With HSE06 hybrid DFT, we obtain for a hydrogen interstitial defect paired with aluminum replacing hafnium in o-HfO<sub>2</sub> in Pca2<sub>1</sub> (charge -1, spin 1/2, about C1 symmetry, nucleus: Hf with 7 O at 2.03 to 2.27 Å, 5.91 Å from the atom with the most spin) (remark: hardly checked against measurements for such a metal; this charge is never the stable one; the electron may be partly the host's own; the orbital term is left out, and may be large; the isotropic part lacks core polarization) a smallest-magnitude principal value of the ¹⁷⁷Hf hyperfine tensor of 12.7 MHz, a ¹⁷⁷Hf principal hyperfine coupling constant (middle by magnitude) of 13.1 MHz and a ¹⁷⁷Hf A-tensor eigenvalue of largest magnitude of 14.0 MHz.